DFT results

Q: What does PBEsol give for Be1 O6 Zn5 (P31m, trigonal)?
A: The longitudinal sound speed in the polycrystalline material is 6.317 km/s, the v_t (polycrystal) is 3.024 km/s and the θ_D from elastic constants is 458.4 K.